Formula, Symmetry, Case, Method, Remark, Result
Hf6CuTe2, -, "(10-10) film, around 13 Å in thickness, indices relative to the ordered structure's axes, outermost Hf exchanged for Ti", HSE06, -, calculated band gap 0.00 eV
B5N3P2, R3m, "neutral P-on-N antisite (site 1 of 3), 40-atom cell, from the pure elements", HSE06, doubtful: it includes the strain energy of another functional's geometry, defect formation energy 1.07 eV
Hg2Zn6S5Se3, R3m, "neutral S vacancy (site 1 of 5), 48-atom cell", HSE06, -, calculated largest gap near EF 0.792 eV; calculated gap between the highest occupied and lowest unoccupied levels 0.792 eV
Y2CBr2, R-3m, "sheet, thickness of 2 layers", rVV10, -, effective mass of electrons 0.35 m₀
YbNiGa(001), Pnma, d_slab = 3.7 Å, r2SCAN, -, E_surf 1.24 J m-2
scheelite SrWO4, I41/a, "(101) surface, 4.9 Å film", vdW-DF-C09, doubtful: it includes the strain energy of another functional's geometry, E_surf 0.74 J m-2
BaRh2Ge2(101), I4/mmm, d_slab = 11.8 Å, r2SCAN+SOC, -, density of states within about 0.2 eV of the Fermi energy 0.563 states/eV per atom
Ta6RhNi, Pm-3, -, MS-B86bl, -, atomic volume 16.5 Å^3/atom